First-principles data

Compound & System & Functional & Remark & Result \\
\hline
[TiOF$_2$(OH)$_2$]²⁻ + HF ⇌ [TiOF$_3$(OH)]²⁻ + H$_2$O in water & - & ωB97M-V/SMD//B3LYP-D4 with no outer waters & not checked against measurements, and ωB97M-V/SMD's mean absolute error on binding constants is 8.1 log units & log10(K$_{eq}$) at T = 25 °C 12.2; standard reaction Gibbs energy at 25 °C -69.4 kJ/mol \\
reaction of [BF$_2$(OH)(H$_2$O)] with HF in water to give [BF$_3$(H$_2$O)] and H$_2$O & - & ωB97M-V/C-PCM//B3LYP-D4 with no outer waters & not checked against measurements, and ωB97M-V/SMD's mean absolute error on binding constants is 8.1 log units & log10(K$_{eq}$) at T = 25 °C 4.7 \\
reaction of [TiF$_2$(OH)$_2$(H$_2$O)$_2$] with HF in water to give [TiF$_3$(OH)(H$_2$O)$_2$] and H$_2$O & - & LC-ωPBE-D3(BJ)/SMD//B3LYP-D4 with no outer waters & not checked against measurements, and ωB97M-V/SMD's mean absolute error on binding constants is 8.1 log units & log10(K$_{eq}$) at T = 25 °C 9.2 \\
reaction of [Hf(OH)$_4$(H$_2$O)$_2$] with C$_2$H$_5$NO$_2$ in water to give [Hf(C$_2$H$_5$NO$_2$)(OH)$_4$(H$_2$O)] and H$_2$O & ligand, in any protonation state: glycinate & ωB97M-V/C-PCM//B3LYP-D4 with no outer waters & not checked against measurements, and ωB97M-V/SMD's mean absolute error on binding constants is 8.1 log units & log10(K$_{eq}$) at T = 25 °C 6.7 \\
aqueous equilibrium [TeOF5]⁻ + HF ⇌ [TeF6(OH)]⁻ & - & r2SCAN-D4/SMD//B3LYP-D4 with no outer waters & not checked against measurements, and ωB97M-V/SMD's mean absolute error on binding constants is 8.1 log units & log10(K$_{eq}$) at T = 25 °C -9.4 \\
solution-phase exchange [SiF(OH)$_4$]⁻ + HF ⇄ [SiF$_2$(OH)$_3$]⁻ + H$_2$O (solvent: water) & - & ωB97M-V/SMD//B3LYP-D4 with 12 explicit outer waters & not checked against measurements, and ωB97M-V/SMD's mean absolute error on binding constants is 1.8 log units & log10(K$_{eq}$) at T = 25 °C 5.8; standard reaction Gibbs energy at 25 °C -32.9 kJ/mol \\
aqueous-phase complexation reaction TaO(OH)$_3$(H$_2$O)$_2$ + C$_4$H$_4$O$_4$ ⇌ Ta(C$_4$H$_2$O$_4$)(OH)$_3$(H$_2$O) + 2 H$_2$O & ligand, in any protonation state: maleate & DLPNO-CCSD(T)/CBS//B3LYP-D4 plus ωB97M-V/SMD solvation with no outer waters & not checked against measurements, and ωB97M-V/SMD's mean absolute error on binding constants is 8.1 log units & log10(K$_{eq}$) at T = 25 °C 3.0 \\
formation of [ZrCl$_3$(OH)(H$_2$O)$_2$] and H$_2$O from [ZrCl$_2$(OH)$_2$(H$_2$O)$_2$], Cl⁻ and H⁺ in aqueous solution & - & r2SCAN-D4/SMD//B3LYP-D4 with no outer waters and a literature proton hydration energy & not checked against measurements, and ωB97M-V/SMD's mean absolute error on binding constants is 8.1 log units & log10(K$_{eq}$) at T = 25 °C 5.5 \\
aqueous-phase reaction [Hf(OH)$_2$(H$_2$O)$_6$]²⁺ + C$_4$H$_6$O$_6$ → [Hf(C$_4$H$_4$O$_6$)(H$_2$O)$_6$]²⁺ + 2 H$_2$O & ligand, in any protonation state: L-tartrate & r2SCAN-D4/SMD//B3LYP-D4 with 12 explicit outer waters & not checked against measurements, and ωB97M-V/SMD's mean absolute error on binding constants is 1.8 log units & log10(K$_{eq}$) at T = 25 °C 7.5 \\
reaction of [WO$_2$(C$_2$H$_4$NO$_2$)(OH)(H$_2$O)] with C$_2$H$_5$NO$_2$ in water to give [WO$_2$(C$_2$H$_4$NO$_2$)(C$_2$H$_5$NO$_2$)(OH)] and H$_2$O & ligand, in any protonation state: glycinate & ωB97M-V/SMD//B3LYP-D4 with no outer waters & not checked against measurements, and ωB97M-V/SMD's mean absolute error on binding constants is 8.1 log units & log10(K$_{eq}$) at T = 25 °C 2.9; standard reaction Gibbs energy at 25 °C -16.6 kJ/mol \\
aqueous equilibrium [NbO(OH)4(H2O)]⁻ + C3H4O4 ⇌ [NbO(C3H2O4)(OH)2(H2O)]⁻ + 2 H2O & ligand, in any protonation state: malonate & DLPNO-CCSD(T)/CBS//B3LYP-D4 plus ωB97M-V/SMD solvation with no outer waters & not checked against measurements, and ωB97M-V/SMD's mean absolute error on binding constants is 8.1 log units & log10(K$_{eq}$) at T = 25 °C 13.8 \\
the aqueous equilibrium [Ge(C2H4NO2)(OH)3(H2O)] + C2H5NO2 ⇌ [Ge(C2H4NO2)2(OH)2] + 2 H2O & ligand, in any protonation state: glycinate & PBE0-D3(BJ)/SMD//B3LYP-D4 with 12 explicit outer waters & not checked against measurements, and ωB97M-V/SMD's mean absolute error on binding constants is 1.8 log units & log10(K$_{eq}$) at T = 25 °C 3.7 \\
Cl⁻ substitution at [SnCl$_2$(OH)$_4$]²⁻ in water (consuming H⁺ and giving [SnCl$_3$(OH)$_3$]²⁻ + H$_2$O) & - & ωB97M-V/SMD//B3LYP-D4 with 12 explicit outer waters plus a DLPNO-CCSD(T) correction found without them & not checked against measurements, and ωB97M-V/SMD's mean absolute error on binding constants is 1.8 log units & log10(K$_{eq}$) at T = 25 °C 5.0 \\
formation of [Ge(H$_2$PO$_4$)(OH)$_3$(H$_2$O)] from [Ge(OH)$_4$] and H$_3$PO$_4$ in aqueous solution & ligand, in any protonation state: phosphate & DLPNO-CCSD(T)/CBS//B3LYP-D4 plus ωB97M-V/SMD solvation with no outer waters & not checked against measurements, and ωB97M-V/SMD's mean absolute error on binding constants is 8.1 log units & log10(K$_{eq}$) at T = 25 °C -3.2 \\
reaction of [MoOF$_2$(OH)(H$_2$O)$_2$] with HF in water to give [MoOF$_3$(H$_2$O)$_2$] and H$_2$O & - & LC-ωPBE-D3(BJ)/SMD//B3LYP-D4 with no outer waters & not checked against measurements, and ωB97M-V/SMD's mean absolute error on binding constants is 8.1 log units; a structure keeps a stray imaginary mode & log10(K$_{eq}$) at T = 25 °C 7.5 \\
the aqueous equilibrium [AsO2(OH)2]⁻ + C2H4O2 ⇌ [AsO2(C2H3O2)(OH)]⁻ + H2O & ligand, in any protonation state: acetate & r2SCAN-D4/SMD//B3LYP-D4 with no outer waters & not checked against measurements, and ωB97M-V/SMD's mean absolute error on binding constants is 8.1 log units & log10(K$_{eq}$) at T = 25 °C -3.6 \\